Computed values

Crystal & Symmetry & Method & Shear modulus G [GPa] & Young's modulus E [GPa] \\
\hline
ordered Ta$_{0.5}$Nb$_{0.5}$N & P$\bar{6}$m2 & r²SCAN & 222 & 549 \\
SrZrVGeO & P4/nmm & r²SCAN & 58 & 149 \\
Al8Si & I4/mmm & r²SCAN & 37 & 99 \\
Ba2AgO3 & Pbcm & r²SCAN & 37 & 95 \\
Fe$_{2}$N & Pnnm & r²SCAN & 98 & 247 \\
LaW$_{2}$Si$_{2}$C & P4/mmm & r²SCAN & 122 & 300 \\
ordered Ga$_{0.5}$Al$_{0.5}$As & Pna2$_{1}$ & r²SCAN & 45 & 113 \\
ordered AlSb$_{0.5}$As$_{0.5}$ & R3m & r²SCAN+rVV10 & 37 & 94 \\
Li3Al3SbAsTe2Br2 & Pmm2 & r²SCAN+rVV10 & 17 & 43 \\
Pd$_{2}$AuAl & P4/nmm & r²SCAN & 45 & 123 \\
KLa6Hf10Se6S20 & C2/m & r²SCAN & 18 & 46 \\
triclinic Bi$_2$CuO$_{10}$SbTe$_2$ & P-1 & r²SCAN & 32 & 73 \\
Zr$_{2}$O$_{2}$N & P$\bar{3}$m1 & r²SCAN & 64 & 174 \\
ordered In$_{0.2}$Ga$_{0.8}$As$_{0.9}$P$_{0.1}$ & P1 & r²SCAN+rVV10 & 43 & 108 \\
NaCa$_{3}$Mn$_{6}$O$_{16}$ & Cm & r²SCAN & 58 & 152 \\
MnNi2 & Immm & r²SCAN & 82 & 211 \\